DFT results

Crystal	System	Theory	Remark	Result
Ga-Zn-O in the amorphous phase (Ga:Zn at. ratio 5:1)	Ga atom (bonded to 5 O; 3.22 Å from the defect) at interstitial H (charge -1; as a hydroxyl; nearest metals Zn at 2.3 Å, Ga at 2.3 Å, Ga at 2.4 Å, Ga at 2.7 Å and Ga at 3.0 Å)	r2SCAN	such values missed their lab check; a learned potential made the glass; metals trap two of the electrons; includes a lasting rearrangement of the glass	nuclear quadrupole coupling constant C_Q of ⁷¹Ga -14.6 MHz; electric field gradient asymmetry parameter 0.49
amorphous In-Ga-Zn oxide (In:Ga:Zn = 2:1:3)	O atom (bonded to 4 Zn; 3.68 Å from the defect) at an O vacancy holding two H (charge +2; as one H on metal and a hydroxyl; the missing O was bonded to 4 In; nearest metals In at 2.2 Å, In at 2.2 Å, In at 2.5 Å, Zn at 3.0 Å and In at 3.1 Å)	r2SCAN	such values missed their lab check; a learned potential made the glass; includes a lasting rearrangement of the glass	¹⁷O quadrupole coupling constant (C_Q) 2.78 MHz; electric field gradient asymmetry parameter 0.69
Ga-Zn-O in the amorphous phase (Ga:Zn at. ratio 1:2)	Zn atom (with a share of the trapped electrons; neighbours O at 2.02, 2.03 and 2.16 Å; nearest metal Zn at 2.34 Å; 2.7 Å from the defect) at interstitial H (charge -1; as a hydroxyl; nearest metals Zn at 2.4 Å, Zn at 2.4 Å, Zn at 2.4 Å, Zn at 2.7 Å and Ga at 2.9 Å)	r2SCAN	a learned potential made the glass; it may ionize in a larger cell; metals trap two of the electrons, and in HSE06 such forms are almost never as stable as charge +1; includes a lasting rearrangement of the glass	gain ΔN_s in sphere-integrated s-state occupation, referenced to the same atom in the defect-free system 0.10
the reaction Hf(NH2)CpCl* → Hf(NH2)(Cp)* + Cl* on Hf/N-terminated HfN(100)	-	harmonic transition-state theory on optB88-vdW//rev-vdW-DF2	the same calculation in rev-vdW-DF2 missed its lab check on barriers	log10 of the forward rate constant in s⁻¹ at 200 °C 7.9; log10 of the forward rate constant in s⁻¹ at 300 °C 8.7; log10 of the forward rate constant in s⁻¹ at 400 °C 9.2; base-10 logarithm of the per-site reverse rate constant in s⁻¹ at 300 °C and unit coverages 9.0